Computed values

Formula & Space group & Functional & Magnetic moment [μB per atom] \\
\hline
hexagonal Hf$_3$Si$_2$N$_6$ & P6$_3$/mmc, No. 194 & r2SCAN & 0.00 \\